First-principles data

| formula | case | method | remark | Si 2p3/2 binding energy shift relative to Si bonded to 3 H and N in gas-phase SiH3(NSi2H6) [eV] | initial-state part of the Si 2p3/2 binding-energy shift relative to Si bonded to 3 H and N in gas-phase SiH3(NSi2H6) [eV] | relaxation part of the Si 2p3/2 core-level binding-energy shift relative to Si with 3 H and N neighbors in isolated gas-phase SiH3(NSi2H6) [eV] |
|---|---|---|---|---|---|---|
| NH2- and NH-covered beta-phase Si3N4(0001) (6.0 and 6.0 per nm², respectively) | Si atom (in H8NSi3; bonded to 3 H and N; one of 2 alike) of the adsorbed product of the step N-H* + SiH3(NSi2H6) → N-SiH2(NSi2H6)* + H2, coverage 0.67 per nm² | r²SCAN ΔSCF on r²SCAN+rVV10 geometries | not checked against measurements; the product may have lower forms | -1.47 | -0.56 | -0.91 |